Simulation summary

Sc4CoAl in F-43m; DFT-r2SCAN; shortest Sc–Co bond length: 2.55 Å; Al–Al nearest-neighbor distance: 2.80 Å; shortest Sc–Al bond length: 3.00 Å
K2TeCl6 in P21/c; r2SCAN+rVV10; shortest Te–Cl bond length: 2.55 Å; shortest K–Cl bond length: 3.14 Å
LaCuGe3 in P2/m; DFT-r2SCAN; shortest Cu–Ge bond length: 2.40 Å; Ge–Ge nearest-neighbor distance: 2.45 Å; shortest La–Ge bond length: 3.09 Å
trigonal Nb3SeCl7 in P3m1; r2SCAN+rVV10; shortest Nb–Cl bond length: 2.42 Å; shortest Nb–Se bond length: 2.51 Å
tetragonal Y5Co2Ga in I4/mcm; DFT-r2SCAN; Co–Co nearest-neighbor distance: 2.24 Å; shortest Y–Co bond length: 2.89 Å; shortest Y–Ga bond length: 3.16 Å
monoclinic KNa2HfF8 in P2/m; DFT-r2SCAN; F–F nearest-neighbor distance: 2.00 Å; shortest Hf–F bond length: 2.00 Å; shortest Na–F bond length: 2.23 Å; shortest K–F bond length: 2.64 Å
monoclinic KGaP2S7 in C2; DFT-r2SCAN; shortest P–S bond length: 2.01 Å; shortest Ga–S bond length: 2.44 Å; shortest K–S bond length: 3.38 Å
trigonal Na2Sn(PO4)2 in P-3; DFT-r2SCAN; shortest P–O bond length: 1.50 Å; shortest Sn–O bond length: 2.05 Å; shortest Na–O bond length: 2.22 Å